Q: What does r2SCAN meta-GGA give for Sr2In5Sn4 (C2/m) (remark: metallic, and in good metals electrons carry most of the heat)?
A: The bulk over shear modulus is 3.33, the longitudinal sound speed is 3.00 km/s, the transverse sound speed is 1.39 km/s, the mean sound speed is 1.56 km/s, the Debye temperature is 151 K and the minimum lattice thermal conductivity is 0.34 W/(m K).

Task: estimate the r2SCAN meta-GGA result for WFeP<sub>8</sub> (P-31c, no. 163) (remark: metallic, and in good metals electrons carry most of the heat).
Answer: bulk over shear modulus 1.20, longitudinal sound speed 7.76 km/s, transverse sound speed 4.87 km/s, mean sound speed 5.37 km/s, Debye temperature 657 K and minimum lattice thermal conductivity 1.6 W/(m K)

Q: What does r2SCAN+U give for YMnAlO5 (Pbam)?
A: The bulk over shear modulus is 1.82, the longitudinal sound speed is 8.29 km/s, the transverse sound speed is 4.67 km/s, the mean sound speed is 5.20 km/s, the Debye temperature is 706 K and the minimum lattice thermal conductivity is 2.0 W/(m K).

Task: estimate the r2SCAN meta-GGA result for La<sub>3</sub>Fe<sub>4</sub>Ga<sub>4</sub> (I-43m, no. 217) (remark: metallic, and in good metals electrons carry most of the heat).
Answer: bulk over shear modulus 2.03, longitudinal sound speed 4.29 km/s, transverse sound speed 2.34 km/s, mean sound speed 2.61 km/s, Debye temperature 283 K and minimum lattice thermal conductivity 0.66 W/(m K)

Q: What does r2SCAN meta-GGA give for Ni<sub>5</sub>Pt (P4/mmm, no. 123) (remark: metallic, and in good metals electrons carry most of the heat)?
A: The bulk over shear modulus is 2.29, the longitudinal sound speed is 5.46 km/s, the transverse sound speed is 2.87 km/s, the mean sound speed is 3.21 km/s, the Debye temperature is 423 K and the minimum lattice thermal conductivity is 1.2 W/(m K).

Q: What does r2SCAN meta-GGA give for Fe<sub>3</sub>Ni<sub>4</sub> (Immm, no. 71) (remark: metallic, and in good metals electrons carry most of the heat)?
A: The bulk over shear modulus is 2.41, the longitudinal sound speed is 5.93 km/s, the transverse sound speed is 3.06 km/s, the mean sound speed is 3.43 km/s, the Debye temperature is 457 K and the minimum lattice thermal conductivity is 1.3 W/(m K).

Task: estimate the r2SCAN+U result for CoRh2O4 (Fd-3m).
Answer: bulk over shear modulus 3.27, longitudinal sound speed 6.34 km/s, transverse sound speed 2.95 km/s, mean sound speed 3.33 km/s, Debye temperature 444 K and minimum lattice thermal conductivity 1.4 W/(m K)

Q: What does r2SCAN meta-GGA give for HfSnAs<sub>2</sub> (P-6m2, no. 187) (remark: metallic, and in good metals electrons carry most of the heat)?
A: The bulk over shear modulus is 1.43, the longitudinal sound speed is 3.87 km/s, the transverse sound speed is 2.33 km/s, the mean sound speed is 2.58 km/s, the Debye temperature is 269 K and the minimum lattice thermal conductivity is 0.58 W/(m K).

Task: estimate the r2SCAN+U result for NiSb(PO4)2 (P21/m).
Answer: bulk over shear modulus 1.37, longitudinal sound speed 5.10 km/s, transverse sound speed 3.10 km/s, mean sound speed 3.43 km/s, Debye temperature 446 K and minimum lattice thermal conductivity 1.2 W/(m K)

Q: What does r2SCAN+rVV10 give for C<sub>10</sub>H<sub>5</sub>IO<sub>3</sub> (P-1, no. 2)?
A: The bulk over shear modulus is 2.54, the longitudinal sound speed is 3.16 km/s, the transverse sound speed is 1.61 km/s, the mean sound speed is 1.80 km/s, the Debye temperature is 239 K and the minimum lattice thermal conductivity is 0.71 W/(m K).

Task: estimate the r2SCAN meta-GGA result for Sc<sub>3</sub>Ga<sub>2</sub>Ge<sub>3</sub> (I4cm, no. 108) (remark: metallic, and in good metals electrons carry most of the heat).
Answer: bulk over shear modulus 2.08, longitudinal sound speed 5.00 km/s, transverse sound speed 2.71 km/s, mean sound speed 3.02 km/s, Debye temperature 342 K and minimum lattice thermal conductivity 0.84 W/(m K)

Task: estimate the r2SCAN+rVV10 result for Y<sub>2</sub>TeS (R3m, no. 160) (remark: metallic, and in good metals electrons carry most of the heat).
Answer: bulk over shear modulus 1.62, longitudinal sound speed 5.14 km/s, transverse sound speed 2.99 km/s, mean sound speed 3.32 km/s, Debye temperature 339 K and minimum lattice thermal conductivity 0.73 W/(m K)

Q: What does r2SCAN meta-GGA give for La<sub>2</sub>Pd<sub>3</sub>GaSi<sub>4</sub> (P-4m2, no. 115) (remark: metallic, and in good metals electrons carry most of the heat)?
A: The bulk over shear modulus is 2.43, the longitudinal sound speed is 5.15 km/s, the transverse sound speed is 2.66 km/s, the mean sound speed is 2.97 km/s, the Debye temperature is 335 K and the minimum lattice thermal conductivity is 0.83 W/(m K).

Q: What does r2SCAN meta-GGA give for LaMgCuP<sub>2</sub> (P3m1, no. 156)?
A: The bulk over shear modulus is 1.73, the longitudinal sound speed is 5.53 km/s, the transverse sound speed is 3.16 km/s, the mean sound speed is 3.51 km/s, the Debye temperature is 381 K and the minimum lattice thermal conductivity is 0.88 W/(m K).

Q: What does r2SCAN meta-GGA give for ZrTiNi<sub>2</sub> (P2<sub>1</sub>/m, no. 11) (remark: metallic, and in good metals electrons carry most of the heat)?
A: The bulk over shear modulus is 4.27, the longitudinal sound speed is 5.35 km/s, the transverse sound speed is 2.26 km/s, the mean sound speed is 2.56 km/s, the Debye temperature is 308 K and the minimum lattice thermal conductivity is 0.90 W/(m K).

Task: estimate the r2SCAN meta-GGA result for Sc<sub>8</sub>CuIn<sub>3</sub> (P6<sub>3</sub>mc, no. 186) (remark: metallic, and in good metals electrons carry most of the heat).
Answer: bulk over shear modulus 1.71, longitudinal sound speed 5.18 km/s, transverse sound speed 2.97 km/s, mean sound speed 3.30 km/s, Debye temperature 350 K and minimum lattice thermal conductivity 0.78 W/(m K)

Q: What does r2SCAN meta-GGA give for CoMnCr<sub>2</sub>Se<sub>6</sub> (R3, no. 146) (remark: metallic, and in good metals electrons carry most of the heat)?
A: The bulk over shear modulus is 2.23, the longitudinal sound speed is 4.71 km/s, the transverse sound speed is 2.49 km/s, the mean sound speed is 2.79 km/s, the Debye temperature is 309 K and the minimum lattice thermal conductivity is 0.75 W/(m K).

Task: estimate the r2SCAN meta-GGA result for Ag<sub>4</sub>Al<sub>7</sub> (P1, no. 1) (remark: metallic, and in good metals electrons carry most of the heat).
Answer: bulk over shear modulus 3.07, longitudinal sound speed 4.95 km/s, transverse sound speed 2.36 km/s, mean sound speed 2.66 km/s, Debye temperature 311 K and minimum lattice thermal conductivity 0.83 W/(m K)

Task: estimate the r2SCAN meta-GGA result for Sr<sub>3</sub>IrGa<sub>3</sub> (C2/m, no. 12) (remark: metallic, and in good metals electrons carry most of the heat).
Answer: bulk over shear modulus 2.97, longitudinal sound speed 3.12 km/s, transverse sound speed 1.50 km/s, mean sound speed 1.69 km/s, Debye temperature 168 K and minimum lattice thermal conductivity 0.38 W/(m K)

Task: estimate the r2SCAN meta-GGA result for Mn<sub>3</sub>Fe<sub>3</sub>Ga<sub>2</sub> (Pmmm, no. 47) (remark: metallic, and in good metals electrons carry most of the heat).
Answer: bulk over shear modulus 1.91, longitudinal sound speed 5.24 km/s, transverse sound speed 2.91 km/s, mean sound speed 3.24 km/s, Debye temperature 410 K and minimum lattice thermal conductivity 1.1 W/(m K)

Task: estimate the r2SCAN meta-GGA result for LaSc3(BO3)4 (C2/c).
Answer: bulk over shear modulus 2.98, longitudinal sound speed 7.66 km/s, transverse sound speed 3.69 km/s, mean sound speed 4.14 km/s, Debye temperature 553 K and minimum lattice thermal conductivity 1.7 W/(m K)

Task: estimate the r2SCAN meta-GGA result for Zr2PtCu (P21/m) (remark: metallic, and in good metals electrons carry most of the heat).
Answer: bulk over shear modulus 3.51, longitudinal sound speed 4.53 km/s, transverse sound speed 2.06 km/s, mean sound speed 2.32 km/s, Debye temperature 262 K and minimum lattice thermal conductivity 0.69 W/(m K)

Q: What does r2SCAN meta-GGA give for SrZnIn2 (Cmcm) (remark: metallic, and in good metals electrons carry most of the heat)?
A: The bulk over shear modulus is 1.60, the longitudinal sound speed is 3.68 km/s, the transverse sound speed is 2.15 km/s, the mean sound speed is 2.38 km/s, the Debye temperature is 238 K and the minimum lattice thermal conductivity is 0.50 W/(m K).

Q: What does r2SCAN meta-GGA give for Ta2WRh9 (P4/mmm) (remark: metallic, and in good metals electrons carry most of the heat)?
A: The bulk over shear modulus is 1.73, the longitudinal sound speed is 6.05 km/s, the transverse sound speed is 3.45 km/s, the mean sound speed is 3.84 km/s, the Debye temperature is 471 K and the minimum lattice thermal conductivity is 1.2 W/(m K).